| Compound | Space group | Functional | Energy of mixing from Ge2ZnO2Cl2 and Ge2ZnO2Br2 in the C2/m structure [meV/atom] |
|---|---|---|---|
| Ge₂ZnO₂BrCl | P-1, No. 2 | rev-vdW-DF2 | 1.353 |
| Ge4Zn2O4Br3Cl | P1 | rev-vdW-DF2 | 1.011 |